- Fe3Pt (R-3m): LDA theoretical density 12.33 g/cc, mean nearest-neighbour distance 2.500 Å, length of lattice vector a 8.142 Å, c-axis lattice parameter 2.552 Å, average distance from the Pt site to its 8 nearest neighbors 2.513 Å